Relaxed structures from a DFT study of As on Ga's site next to interstitial H in GaAs (F-43m)

They can include metastable forms and reference structures, such as a clean host or a free molecule. Learned potentials proposed many of the starting structures, and made any amorphous part.

A periodic cell (As109Ga107H, charge -1), relaxed in HSE06:
217
Lattice="0 0 -17.0037 17.0042 0 0 0 -17.0043 0" pbc="T T T"
Ga 2.824 -14.173 -16.999
Ga 14.165 -14.165 -17
Ga 5.667 -11.339 -17.001
Ga 11.339 -5.667 -17.001
Ga 14.173 -2.824 -16.999
Ga 0.002 -0.002 -16.996
As 1.396 -15.568 -15.581
As 7.085 -15.585 -15.589
As 12.74 -15.586 -15.6
As 4.247 -12.753 -15.587
As 9.916 -12.751 -15.59
As 15.586 -12.74 -15.6
As 1.416 -9.917 -15.59
As 7.085 -9.92 -15.588
As 12.75 -9.916 -15.59
As 4.253 -7.089 -15.589
As 9.92 -7.085 -15.588
As 15.585 -7.086 -15.589
As 1.416 -4.273 -15.61
As 7.089 -4.253 -15.589
As 12.753 -4.247 -15.587
As 4.273 -1.416 -15.61
As 9.917 -1.416 -15.59
As 15.568 -1.396 -15.581
Ga 2.854 -16.989 -14.217
Ga 8.504 -17.001 -14.17
Ga 5.665 -14.171 -14.169
Ga 11.34 -14.165 -14.175
Ga 2.824 -11.341 -14.167
Ga 8.502 -11.337 -14.171
Ga 14.165 -11.34 -14.175
Ga 5.667 -8.506 -14.17
Ga 11.337 -8.503 -14.171
Ga 17.001 -8.504 -14.17
Ga 2.837 -5.67 -14.172
Ga 8.506 -5.668 -14.17
Ga 14.171 -5.665 -14.169
Ga 16.989 -2.854 -14.217
Ga 5.67 -2.837 -14.172
Ga 11.341 -2.824 -14.167
Ga 14.196 -16.922 -14.144
Ga 16.922 -14.196 -14.144
As 1.554 -1.554 -12.908
As 4.247 -15.587 -12.754
As 9.923 -15.586 -12.754
As 1.396 -12.759 -12.772
As 7.085 -12.751 -12.755
As 12.74 -12.74 -12.754
As 4.251 -9.922 -12.754
As 9.919 -9.919 -12.756
As 15.586 -9.923 -12.754
As 1.416 -7.085 -12.755
As 7.104 -7.104 -12.757
As 12.751 -7.086 -12.755
As 4.298 -4.298 -12.756
As 9.922 -4.251 -12.754
As 15.586 -4.247 -12.754
As 7.085 -1.416 -12.755
As 12.759 -1.396 -12.772
As 15.635 -15.635 -12.705
Ga 14.196 -14.196 -11.418
Ga 2.854 -14.123 -11.351
Ga 2.879 -2.879 -11.364
Ga 14.123 -2.854 -11.351
Ga 8.504 -14.17 -11.339
Ga 0.002 -11.344 -11.334
Ga 5.685 -11.322 -11.332
Ga 11.333 -11.333 -11.34
Ga 2.835 -8.503 -11.337
Ga 8.511 -8.511 -11.335
Ga 14.17 -8.504 -11.339
Ga 0.001 -5.667 -11.335
Ga 5.698 -5.698 -11.335
Ga 11.322 -5.685 -11.332
Ga 8.503 -2.835 -11.337
Ga 5.667 -0.001 -11.335
Ga 11.344 -0.002 -11.334
As 0.34 -0.34 -10.996
H 1.245 -1.246 -10.09
As 7.085 -15.585 -9.92
As 12.759 -15.568 -9.94
As 9.917 -12.75 -9.92
As 15.568 -12.759 -9.94
As 4.273 -12.73 -9.92
As 1.416 -9.919 -9.919
As 7.094 -9.911 -9.915
As 12.75 -9.917 -9.92
As 4.253 -7.088 -9.917
As 9.91 -7.094 -9.915
As 15.585 -7.085 -9.92
As 7.088 -4.254 -9.917
As 12.73 -4.273 -9.92
As 1.414 -4.246 -9.922
As 4.246 -1.414 -9.922
As 9.918 -1.416 -9.92
As 1.555 -15.432 -9.781
As 15.431 -1.555 -9.781
Ga 2.879 -16.976 -8.457
Ga 14.123 -16.989 -8.482
Ga 5.67 -14.168 -8.499
Ga 11.341 -14.173 -8.512
Ga 16.989 -14.123 -8.482
Ga 2.835 -11.336 -8.501
Ga 8.504 -11.336 -8.501
Ga 14.173 -11.341 -8.512
Ga -0.001 -8.503 -8.501
Ga 5.668 -8.503 -8.499
Ga 11.336 -8.504 -8.501
Ga 2.828 -5.666 -8.508
Ga 8.503 -5.668 -8.499
Ga 14.168 -5.67 -8.498
Ga 16.976 -2.879 -8.457
Ga 5.666 -2.828 -8.508
Ga 11.335 -2.835 -8.501
Ga 8.503 0.001 -8.501
As 9.922 -15.586 -7.085
As 15.586 -15.587 -7.089
As 7.089 -12.751 -7.083
As 12.753 -12.753 -7.089
As 1.416 -12.73 -7.063
As 4.253 -9.92 -7.083
As 9.92 -9.92 -7.083
As 15.586 -9.922 -7.085
As 1.418 -7.088 -7.083
As 7.084 -7.084 -7.083
As 12.751 -7.089 -7.083
As 9.92 -4.253 -7.083
As 4.248 -4.248 -7.088
As 1.414 -1.414 -7.09
As 7.088 -1.419 -7.083
As 12.73 -1.416 -7.063
As 4.298 -15.584 -7.038
As 15.584 -4.298 -7.038
Ga 2.837 -14.168 -5.666
Ga 8.506 -14.17 -5.669
Ga 14.171 -14.171 -5.671
Ga 0.004 -11.322 -5.651
Ga 5.669 -11.338 -5.667
Ga 11.339 -11.339 -5.669
Ga 2.837 -8.503 -5.668
Ga 8.502 -8.502 -5.668
Ga 14.17 -8.506 -5.669
Ga 5.665 -5.665 -5.671
Ga 11.338 -5.669 -5.667
Ga 2.828 -2.828 -5.67
Ga 8.503 -2.837 -5.668
Ga 14.168 -2.837 -5.666
Ga 0.001 -0.001 -5.669
Ga 11.322 -0.004 -5.651
Ga 0.001 -5.698 -5.638
Ga 5.698 -0.001 -5.638
As 1.416 -15.585 -4.251
As 12.751 -15.585 -4.251
As 9.92 -12.752 -4.251
As 15.585 -12.751 -4.251
As 7.085 -9.919 -4.251
As 12.752 -9.92 -4.251
As 4.252 -7.084 -4.252
As 9.919 -7.085 -4.251
As 7.084 -4.253 -4.252
As 15.585 -1.416 -4.251
As 7.104 -15.583 -4.232
As 4.253 -12.751 -4.247
As 1.421 -9.911 -4.242
As 15.583 -7.104 -4.232
As 1.419 -4.253 -4.248
As 12.751 -4.253 -4.247
As 4.253 -1.419 -4.248
As 9.91 -1.421 -4.242
Ga 14.17 -17.001 -2.832
Ga 5.667 -14.17 -2.83
Ga 11.337 -14.169 -2.834
Ga 17.001 -14.17 -2.832
Ga 2.835 -11.336 -2.832
Ga 8.502 -11.337 -2.834
Ga 14.169 -11.337 -2.834
Ga 0.001 -8.511 -2.825
Ga 5.668 -8.502 -2.834
Ga 11.336 -8.503 -2.834
Ga 2.837 -5.668 -2.833
Ga 8.502 -5.668 -2.834
Ga 14.17 -5.668 -2.83
Ga -0.001 -2.835 -2.833
Ga 5.668 -2.837 -2.833
Ga 11.336 -2.835 -2.832
Ga 2.835 0.001 -2.833
Ga 8.511 -0.001 -2.825
As 4.251 -15.586 -1.415
As 9.919 -15.584 -1.417
As 15.586 -15.586 -1.413
As 1.416 -12.75 -1.419
As 7.085 -12.752 -1.416
As 12.75 -12.751 -1.42
As 4.253 -9.92 -1.416
As 9.919 -9.919 -1.418
As 15.584 -9.919 -1.417
As 1.421 -7.094 -1.426
As 7.085 -7.085 -1.417
As 12.752 -7.085 -1.416
As 4.253 -4.253 -1.416
As 9.92 -4.253 -1.416
As 15.586 -4.251 -1.415
As 1.416 -1.416 -1.418
As 7.094 -1.421 -1.426
As 12.75 -1.416 -1.419
Ga 11.333 -17 -0.003
Ga 8.502 -14.169 0.001
Ga 11.336 -11.336 0
Ga 17 -11.333 -0.003
Ga 2.835 -8.504 0
Ga 8.502 -8.503 0
Ga 14.169 -8.503 0.001
Ga 0.004 -5.685 -0.014
Ga 5.669 -5.669 0.002
Ga 2.834 -2.835 -0.001
Ga 8.504 -2.835 0
Ga 5.685 -0.004 -0.014

A periodic cell (As109Ga107H, net moment 1 μB), relaxed in HSE06:
217
Lattice="0 0 -17.0037 17.0042 0 0 0 -17.0043 0" pbc="T T T"
Ga 5.694 -5.694 -16.999
As 0.364 -0.364 -16.64
H 1.264 -1.264 -15.74
As 7.087 -15.585 -15.588
As 12.751 -15.563 -15.611
As 15.563 -12.751 -15.611
As 4.26 -12.743 -15.585
As 9.916 -12.749 -15.589
As 1.416 -9.917 -15.588
As 7.089 -9.916 -15.585
As 12.749 -9.917 -15.589
As 4.254 -7.089 -15.586
As 9.916 -7.089 -15.585
As 15.585 -7.088 -15.588
As 1.416 -4.256 -15.588
As 7.089 -4.254 -15.586
As 12.743 -4.26 -15.585
As 4.256 -1.416 -15.587
As 9.917 -1.416 -15.588
As 1.532 -15.465 -15.472
As 15.464 -1.532 -15.472
Ga 14.121 -16.961 -14.151
Ga 5.675 -14.168 -14.168
Ga 11.335 -14.167 -14.177
Ga 16.961 -14.121 -14.151
Ga 2.833 -11.331 -14.171
Ga 8.504 -11.334 -14.17
Ga 14.167 -11.335 -14.177
Ga -0.001 -8.503 -14.168
Ga 5.669 -8.504 -14.167
Ga 11.334 -8.504 -14.17
Ga 2.836 -5.673 -14.168
Ga 8.504 -5.669 -14.167
Ga 14.168 -5.675 -14.168
Ga 5.673 -2.836 -14.168
Ga 11.331 -2.833 -14.171
Ga 8.503 0.001 -14.168
Ga 2.888 -16.998 -14.116
Ga 16.998 -2.888 -14.116
As 9.921 -15.585 -12.755
As 7.089 -12.75 -12.752
As 12.751 -12.751 -12.756
As 4.253 -9.921 -12.751
As 9.919 -9.919 -12.752
As 15.585 -9.921 -12.755
As 1.418 -7.089 -12.75
As 7.085 -7.085 -12.752
As 12.75 -7.089 -12.752
As 4.25 -4.25 -12.754
As 9.921 -4.253 -12.751
As 7.089 -1.418 -12.75
As 4.291 -15.578 -12.713
As 15.585 -15.585 -12.747
As 1.418 -12.743 -12.744
As 15.578 -4.291 -12.713
As 1.416 -1.416 -12.748
As 12.743 -1.419 -12.744
Ga 2.835 -14.168 -11.329
Ga 8.505 -14.17 -11.336
Ga 14.164 -14.164 -11.333
Ga 0 -11.329 -11.328
Ga 5.67 -11.337 -11.334
Ga 11.336 -11.336 -11.336
Ga 2.837 -8.504 -11.335
Ga 8.502 -8.502 -11.335
Ga 14.17 -8.505 -11.336
Ga 0.004 -5.694 -11.31
Ga 5.668 -5.668 -11.336
Ga 11.337 -5.67 -11.334
Ga 2.836 -2.836 -11.331
Ga 8.504 -2.837 -11.335
Ga 14.168 -2.836 -11.329
Ga 0.001 -0.001 -11.329
Ga 5.694 -0.005 -11.31
Ga 11.329 0 -11.328
As 1.416 -15.585 -9.917
As 7.099 -15.584 -9.905
As 12.751 -15.585 -9.918
As 4.252 -12.75 -9.915
As 9.919 -12.752 -9.92
As 15.585 -12.751 -9.918
As 1.418 -9.916 -9.916
As 7.085 -9.919 -9.919
As 12.752 -9.919 -9.919
As 4.252 -7.085 -9.919
As 9.918 -7.085 -9.919
As 15.584 -7.099 -9.905
As 1.418 -4.254 -9.915
As 7.085 -4.252 -9.919
As 12.75 -4.252 -9.915
As 4.254 -1.418 -9.915
As 9.916 -1.418 -9.916
As 15.585 -1.416 -9.917
Ga 14.169 -17 -8.499
Ga 5.668 -14.17 -8.499
Ga 11.335 -14.168 -8.501
Ga 17 -14.169 -8.499
Ga 2.834 -11.334 -8.5
Ga 8.502 -11.336 -8.502
Ga 14.168 -11.335 -8.501
Ga 0 -8.511 -8.493
Ga 5.669 -8.502 -8.502
Ga 11.336 -8.502 -8.502
Ga 2.837 -5.669 -8.5
Ga 8.502 -5.669 -8.502
Ga 14.17 -5.668 -8.499
Ga -0.001 -2.836 -8.501
Ga 5.669 -2.837 -8.5
Ga 11.334 -2.834 -8.5
Ga 2.836 0.001 -8.501
Ga 8.511 0 -8.493
As 4.249 -15.585 -7.083
As 9.922 -15.585 -7.082
As 15.584 -15.585 -7.082
As 7.085 -12.752 -7.085
As 12.751 -12.751 -7.087
As 1.414 -12.749 -7.088
As 4.252 -9.919 -7.086
As 9.918 -9.918 -7.086
As 15.585 -9.922 -7.082
As 1.418 -7.089 -7.089
As 7.085 -7.085 -7.086
As 12.752 -7.085 -7.085
As 4.253 -4.253 -7.083
As 9.919 -4.252 -7.086
As 15.585 -4.249 -7.083
As 1.416 -1.416 -7.088
As 7.088 -1.418 -7.089
As 12.749 -1.414 -7.088
Ga 11.339 -17 -5.665
Ga 2.827 -14.167 -5.669
Ga 8.503 -14.168 -5.669
Ga 14.165 -14.165 -5.665
Ga 5.668 -11.336 -5.668
Ga 11.335 -11.335 -5.669
Ga 17 -11.339 -5.665
Ga 2.834 -8.504 -5.67
Ga 8.502 -8.502 -5.668
Ga 14.168 -8.503 -5.669
Ga 0 -5.676 -5.676
Ga 5.67 -5.67 -5.667
Ga 11.336 -5.668 -5.668
Ga 2.833 -2.833 -5.673
Ga 8.504 -2.834 -5.67
Ga 14.167 -2.827 -5.669
Ga 0.001 -0.001 -5.668
Ga 5.676 0 -5.676
As 1.393 -15.563 -4.253
As 7.086 -15.585 -4.254
As 12.75 -15.585 -4.254
As 4.248 -12.751 -4.254
As 9.917 -12.751 -4.254
As 15.584 -12.751 -4.254
As 1.414 -9.917 -4.255
As 7.085 -9.919 -4.253
As 12.751 -9.917 -4.254
As 4.252 -7.089 -4.254
As 9.919 -7.085 -4.253
As 15.585 -7.086 -4.254
As 1.418 -4.26 -4.261
As 7.089 -4.252 -4.254
As 12.751 -4.248 -4.254
As 4.26 -1.419 -4.261
As 9.917 -1.414 -4.255
As 15.563 -1.393 -4.253
Ga 2.853 -16.961 -2.883
Ga 16.961 -2.853 -2.883
Ga 8.505 -17 -2.835
Ga 14.203 -16.933 -2.802
Ga 5.671 -14.164 -2.84
Ga 11.339 -14.165 -2.839
Ga 16.933 -14.203 -2.802
Ga 2.827 -11.335 -2.838
Ga 8.503 -11.335 -2.836
Ga 14.165 -11.339 -2.839
Ga 5.668 -8.505 -2.834
Ga 11.335 -8.503 -2.836
Ga 17 -8.505 -2.835
Ga 2.836 -5.675 -2.837
Ga 8.505 -5.668 -2.834
Ga 14.164 -5.671 -2.84
Ga 5.675 -2.836 -2.837
Ga 11.335 -2.827 -2.838
As 1.532 -1.532 -1.54
As 4.257 -15.585 -1.42
As 9.922 -15.585 -1.42
As 1.393 -12.751 -1.441
As 7.086 -12.751 -1.419
As 12.75 -12.751 -1.42
As 4.249 -9.921 -1.419
As 9.922 -9.922 -1.419
As 15.584 -9.922 -1.42
As 1.416 -7.088 -1.419
As 7.099 -7.099 -1.421
As 12.751 -7.086 -1.419
As 4.291 -4.291 -1.427
As 15.585 -4.257 -1.42
As 9.921 -4.249 -1.419
As 7.087 -1.416 -1.419
As 12.751 -1.393 -1.441
As 15.664 -15.664 -1.34
Ga 14.203 -14.203 -0.072
Ga 8.505 -14.169 -0.004
Ga 2.853 -14.121 -0.043
Ga 0.001 -11.336 0.001
Ga 5.676 -11.329 0
Ga 11.339 -11.339 -0.004
Ga 2.836 -8.503 -0.001
Ga 8.511 -8.511 0
Ga 14.169 -8.505 -0.004
Ga 0.001 -5.675 0.001
Ga 11.329 -5.676 0
Ga 2.888 -2.888 -0.006
Ga 14.121 -2.853 -0.043
Ga 8.503 -2.836 -0.001
Ga 5.675 -0.001 0.001
Ga 11.336 -0.001 0.001

A periodic cell (As109Ga107H, charge +1), relaxed in HSE06:
217
Lattice="0 0 -17.0037 17.0042 0 0 0 -17.0043 0" pbc="T T T"
Ga 11.317 -16.999 -16.998
Ga 8.499 -14.168 -17.001
Ga 11.336 -11.336 -16.997
Ga 16.999 -11.317 -16.998
Ga 2.837 -8.5 -17.002
Ga 8.52 -8.52 -17
Ga 14.168 -8.499 -17.001
Ga 5.721 -5.721 -16.999
Ga 8.5 -2.837 -17.002
Ga 14.128 -14.128 -16.944
Ga 2.928 -2.928 -16.939
As 1.347 -15.56 -15.558
As 7.082 -15.588 -15.587
As 12.718 -15.572 -15.572
As 4.231 -12.769 -15.585
As 9.91 -12.746 -15.585
As 15.572 -12.718 -15.572
As 1.417 -9.913 -15.584
As 7.079 -9.925 -15.589
As 12.746 -9.91 -15.585
As 4.257 -7.09 -15.584
As 9.925 -7.079 -15.589
As 15.588 -7.082 -15.587
As 1.412 -4.26 -15.576
As 7.09 -4.257 -15.584
As 12.769 -4.231 -15.585
As 4.26 -1.412 -15.576
As 9.913 -1.417 -15.584
As 15.56 -1.347 -15.558
Ga 8.499 -17.003 -14.167
Ga 5.666 -14.173 -14.171
Ga 11.311 -14.152 -14.151
Ga 2.83 -11.333 -14.17
Ga 8.495 -11.332 -14.166
Ga 14.152 -11.311 -14.151
Ga 5.668 -8.508 -14.167
Ga 11.332 -8.495 -14.166
Ga 17.002 -8.499 -14.167
Ga 2.841 -5.677 -14.16
Ga 8.508 -5.668 -14.167
Ga 14.173 -5.666 -14.171
Ga 0.023 -2.817 -14.167
Ga 5.677 -2.841 -14.16
Ga 11.333 -2.83 -14.17
Ga 2.817 -0.023 -14.167
Ga 14.128 -16.943 -14.126
Ga 16.943 -14.128 -14.126
As 4.232 -15.585 -12.768
As 7.079 -12.755 -12.754
As 4.25 -9.924 -12.753
As 9.916 -9.916 -12.753
As 1.418 -7.087 -12.751
As 7.088 -7.088 -12.757
As 12.754 -7.08 -12.754
As 4.253 -4.253 -12.75
As 9.924 -4.25 -12.753
As 15.585 -4.232 -12.768
As 7.087 -1.418 -12.751
As 9.91 -15.585 -12.746
As 15.572 -15.572 -12.715
As 1.417 -12.75 -12.75
As 12.745 -12.745 -12.744
As 15.585 -9.91 -12.746
As 1.414 -1.414 -12.733
As 12.75 -1.417 -12.75
Ga 11.336 -16.997 -11.335
Ga 17 -17 -11.316
Ga 2.83 -14.171 -11.332
Ga 8.495 -14.168 -11.331
Ga 14.151 -14.151 -11.309
Ga 5.667 -11.337 -11.335
Ga 11.329 -11.329 -11.328
Ga 16.997 -11.336 -11.335
Ga 2.836 -8.506 -11.336
Ga 8.502 -8.502 -11.334
Ga 14.168 -8.495 -11.331
Ga 0.004 -5.66 -11.343
Ga 5.675 -5.675 -11.338
Ga 11.337 -5.667 -11.335
Ga 2.842 -2.842 -11.325
Ga 8.506 -2.836 -11.336
Ga 14.171 -2.83 -11.332
Ga 5.66 -0.004 -11.343
As 1.417 -15.585 -9.912
As 7.079 -15.589 -9.924
As 12.746 -15.585 -9.909
As 4.25 -12.754 -9.923
As 9.916 -12.753 -9.916
As 15.585 -12.746 -9.909
As 1.419 -9.929 -9.93
As 7.085 -9.921 -9.921
As 12.753 -9.916 -9.916
As 4.256 -7.089 -9.924
As 9.921 -7.086 -9.921
As 15.589 -7.079 -9.924
As 1.417 -4.252 -9.917
As 7.089 -4.256 -9.924
As 12.754 -4.251 -9.922
As 4.252 -1.417 -9.917
As 9.929 -1.419 -9.93
As 15.584 -1.417 -9.912
Ga 8.521 -17.002 -8.52
Ga 14.168 -17.002 -8.498
Ga 5.668 -14.169 -8.506
Ga 11.332 -14.167 -8.494
Ga 17.002 -14.168 -8.498
Ga 2.836 -11.337 -8.505
Ga 8.502 -11.336 -8.501
Ga 14.167 -11.332 -8.494
Ga 5.671 -8.505 -8.504
Ga 11.336 -8.502 -8.501
Ga 17.002 -8.521 -8.52
Ga 2.84 -5.675 -8.509
Ga 8.505 -5.671 -8.504
Ga 14.169 -5.668 -8.506
Ga -0.001 -2.838 -8.499
Ga 5.675 -2.84 -8.509
Ga 11.336 -2.836 -8.505
Ga 2.838 0.001 -8.499
As 4.256 -15.586 -7.088
As 9.924 -15.589 -7.078
As 15.587 -15.587 -7.083
As 1.417 -12.75 -7.088
As 7.088 -12.757 -7.088
As 12.754 -12.754 -7.079
As 4.255 -9.925 -7.089
As 9.921 -9.921 -7.086
As 15.589 -9.924 -7.078
As 1.425 -7.118 -7.118
As 7.088 -7.088 -7.088
As 12.757 -7.088 -7.088
As 4.256 -4.256 -7.091
As 9.925 -4.255 -7.089
As 15.585 -4.257 -7.088
As 1.42 -1.42 -7.087
As 7.118 -1.425 -7.118
As 12.75 -1.417 -7.088
Ga 5.721 -17.002 -5.719
Ga 2.84 -14.16 -5.677
Ga 8.507 -14.168 -5.667
Ga 14.172 -14.172 -5.665
Ga 0.003 -11.345 -5.659
Ga 5.674 -11.339 -5.673
Ga 11.336 -11.336 -5.667
Ga 2.839 -8.51 -5.674
Ga 8.505 -8.505 -5.67
Ga 14.168 -8.507 -5.667
Ga 5.673 -5.673 -5.671
Ga 11.339 -5.674 -5.673
Ga 17.002 -5.721 -5.719
Ga 2.84 -2.84 -5.675
Ga 8.51 -2.839 -5.674
Ga 14.16 -2.84 -5.677
Ga 0.004 -0.004 -5.677
Ga 11.345 -0.003 -5.659
As 1.411 -15.576 -4.261
As 7.089 -15.585 -4.256
As 4.252 -12.751 -4.253
As 9.923 -12.754 -4.25
As 1.416 -9.918 -4.252
As 7.089 -9.925 -4.255
As 12.754 -9.923 -4.25
As 4.256 -7.092 -4.255
As 9.925 -7.089 -4.255
As 15.585 -7.089 -4.256
As 1.404 -4.317 -4.316
As 7.092 -4.256 -4.255
As 12.751 -4.252 -4.253
As 4.317 -1.404 -4.316
As 9.918 -1.416 -4.252
As 15.576 -1.411 -4.261
As 12.768 -15.585 -4.232
As 15.585 -12.768 -4.232
Ga 2.929 -16.938 -2.93
Ga 16.938 -2.929 -2.93
Ga 0.022 -14.169 -2.815
Ga 5.677 -14.16 -2.839
Ga 11.333 -14.17 -2.83
Ga 2.841 -11.327 -2.841
Ga 8.506 -11.337 -2.834
Ga 14.17 -11.333 -2.83
Ga -0.001 -8.5 -2.837
Ga 5.675 -8.51 -2.838
Ga 11.337 -8.506 -2.834
Ga 2.841 -5.676 -2.838
Ga 8.51 -5.675 -2.838
Ga 14.16 -5.677 -2.839
Ga 5.676 -2.841 -2.838
Ga 11.327 -2.841 -2.841
Ga 8.5 0.001 -2.837
Ga 14.169 -0.022 -2.815
H 2.682 -2.682 -2.694
As 1.803 -1.803 -1.807
As 4.259 -15.576 -1.411
As 9.913 -15.584 -1.417
As 7.087 -12.751 -1.417
As 1.413 -12.733 -1.414
As 12.75 -12.75 -1.417
As 4.251 -9.918 -1.416
As 9.929 -9.929 -1.419
As 15.584 -9.913 -1.417
As 1.42 -7.087 -1.42
As 7.117 -7.117 -1.425
As 12.751 -7.087 -1.417
As 4.318 -4.318 -1.4
As 9.918 -4.252 -1.416
As 15.576 -4.259 -1.411
As 7.087 -1.42 -1.42
As 12.733 -1.413 -1.414
As 15.562 -15.562 -1.347
Ga 2.815 -14.168 -0.022
Ga 5.659 -11.345 -0.002
Ga 0.004 -5.677 -0.004
Ga 11.345 -5.659 -0.002
Ga 14.168 -2.815 -0.022
As 0.037 -0.037 -0.032
Ga 5.677 -0.004 -0.004
